LDA gives orthorhombic MnIr5 (Cmmm) a magnetic moment per atom of 0.31 μB per atom.